DFT results

According to PET-OMat-S (machine-learned potential), rhombohedral PtSn<sub>3</sub>S<sub>7</sub>Se (space group R3m, rhombohedral) has a bulk modulus of 40 GPa. According to LDA (VWN), cubic ScCu<sub>4</sub>Sn (space group F-43m, cubic) has a density of states within about 0.4 eV of the Fermi level of 0.600 states/eV per atom.